Simulation summary

optB88-vdW predicts that In4Pt3IrSr2 (#115) (3 GPa) has a N(E) within ~0.2 eV of E_F of 0.482 states/eV per atom.